## WSeTe [#156], -3.6% (0001) biaxial strain
rev-vdW-DF2 results
strain normal to the (0001) plane: 1.793 %

## Pb$_{2}$Ca [#194], -3% (0001) biaxial strain
LDA results
density of states within about 0.2 eV of the Fermi level: 0.502 states/eV per atom
energy relative to the unstrained cell: 19.86 meV/atom
mean in-plane stress, positive in tension: -2.552 GPa

## NbAlPbLaO$_{6}$ [#129]
r2SCAN results
density: 7.638 g/cm³
mean distance to the nearest neighbour: 2.076 Å
lattice constant a: 5.568 Å
lattice constant c: 7.881 Å

## CdSiS$_{3}$, two-dimensional crystal
SevenNet-0 (machine-learned potential) results
remark: doubtful: it includes the strain energy of another functional's geometry
formation energy: -0.27 eV per atom

## NbWAs2P2 [Cm]
r2SCAN results
formation energy: -0.42 eV per atom

## BiSbSTe2, sheet, -0.5% biaxial strain in its plane
HSE06 results
calculated band gap: 1.21 eV

## ordered Cd$_{0.2}$Zn$_{0.8}$S [#160]
LDA results
electron effective mass: 0.16 electron masses

## CrI3, sheet
MACE-MPA-0 (machine-learned potential) results
lowest optical phonon at the zone centre (negative if imaginary): 50.40 cm⁻¹

## In$_{3}$Ge$_{2}$ [#166]
optB88-vdW results
volume: 25.4 Å³ per atom

## MoVN2 [P4/mmm], on the lattice of NbVN2
r2SCAN results
remark: doubtful
magnetic moment: 0.14 μB per atom

## rocksalt NaBr [#225]
r2SCAN results
electron effective mass: 0.33 electron masses

## SnZrPb$_{2}$O$_{6}$ [#38], 9 GPa
PBE0@PBE results
calculated band gap: 4.51 eV

## Pb$_{2}$Ag$_{5}$O$_{6}$ [#162], -1.2% [0001] uniaxial strain
vdW-DF-C09 results
density of states within about 0.4 eV of the Fermi level: 0.122 states/eV per atom
energy relative to the unstrained cell: 0.823 meV/atom
uniaxial stress, positive in tension: -1.443 GPa

## Co$_{2}$Zr [#227], +1.5% (001) biaxial strain
PBEsol results
density of states within about 0.2 eV of the Fermi level: 1.278 states/eV per atom
energy relative to the unstrained cell: 5.536 meV/atom
mean in-plane stress, positive in tension: 4.502 GPa

## ZrSi$_{2}$C$_{2}$Sn [#44]
optB88-vdW results
density of states within about 0.2 eV of the Fermi level: 0.449 states/eV per atom

## GePtS$_{2}$Se$_{2}$ [#156], +1.5% (0001) biaxial strain
PBE+D3(BJ) results
strain normal to the (0001) plane: -1.972 %